{"compound": "amorphous InGaZnO4", "system": "O atom (bonded to 2 In and 2 Zn; 3.81 Å from the defect) at interstitial H (charge -1; as a hydroxyl; nearest metals In at 2.5 Å, Ga at 2.6 Å, Ga at 2.7 Å, In at 2.8 Å and Ga at 2.9 Å)", "method": "r²SCAN", "remark": "not checked against measurements; a learned potential made the glass; metals trap two of the electrons, and in HSE06 such forms are almost never as stable as charge +1; without the cell's charged background, about 0.2 eV higher per unit of positive charge; with the core hole its sign may differ", "O 1s binding energy shift without final-state effects, relative to the O average in the defect-free film [eV]": -0.13, "O 1s binding energy shift without final-state effects, relative to the same atom in the absence of the defect [eV]": 0.11}
{"compound": "amorphous phase of In-Ga-Zn-O with 1:3:6 cation stoichiometry", "system": "O atom (bonded to 1 In, 1 Ga and 1 Zn; 3.81 Å from the defect) at interstitial H (charge -1; as H on metal; nearest metals Ga at 1.6 Å, In at 2.4 Å, Zn at 2.9 Å, Ga at 2.9 Å and Ga at 3.0 Å)", "method": "r²SCAN", "remark": "not checked against measurements; a learned potential made the glass; usually not the lowest form at this charge; without the cell's charged background, about 0.2 eV higher per unit of positive charge; with the core hole its sign may differ", "O 1s binding energy shift without final-state effects, relative to the O average in the defect-free film [eV]": -0.49, "O 1s binding energy shift without final-state effects, relative to the same atom in the absence of the defect [eV]": 0.02}
{"compound": "amorphous In-Ga-Zn oxide (In:Ga:Zn = 2:1:1)", "system": "O atom (bonded to 1 In and 2 Ga; 3.57 Å from the defect) at an O vacancy holding two H (charge 0; as two H on metals; the missing O was bonded to 1 In, 1 Ga and 2 Zn; nearest metals In at 1.9 Å, Ga at 2.0 Å, Zn at 2.1 Å, Zn at 2.2 Å and Zn at 3.6 Å)", "method": "r²SCAN", "remark": "not checked against measurements; a learned potential made the glass; with the core hole its sign may differ", "O 1s binding energy shift without final-state effects, relative to the O average in the defect-free film [eV]": -0.50, "O 1s binding energy shift without final-state effects, relative to the same atom in the absence of the defect [eV]": -0.05}